With MACE-MPA-0 (machine-learned potential), we obtain for In₅P₄As in R3m (ε_biax = -1.5% in the (0001) plane) a strain-induced change in total energy of 4.974 meV/atom and an average in-plane stress (tensile positive) of -1.981 GPa.
With PBE, we obtain for Ba₂CaTi₃O₉ in P4/mmm ((001)-plane biaxial strain: +1.5%, cell clamped out of plane) a strain-induced change in total energy of 6.524 meV/atom and an average in-plane stress (tensile positive) of 5.485 GPa.
With PBE, we obtain for Mg₂Cd₂HgSe₅ in P3m1 (ε_biax = -1.5% in the (11-20) plane) a strain-induced change in total energy of 2.662 meV/atom and an average in-plane stress (tensile positive) of -0.907 GPa.
Calculations on Ga₂TeSe in Fmmm (ε_biax = -0.5% in the (001) plane) with PET-OMAD-S (machine-learned potential) yield a strain-induced change in total energy of 0.328 meV/atom and an average in-plane stress (tensile positive) of -0.423 GPa.